Within r2SCAN meta-GGA, Ca2YAgS4 (P2/m, no. 10) is found to have an electron effective mass along b of 0.33 m₀, an effective mass of electrons in the [101] direction of 0.37 m₀ and an effective mass of electrons in the [10−1] direction of 12 m₀.
Ni14CuIn (Amm2, no. 38) was studied in r2SCAN meta-GGA, where its per-atom electron population of the occupied In(5p) states equals 2.7 and its barycentre of the filled part of the In 5p band referenced to the Fermi energy equals -4.45 eV.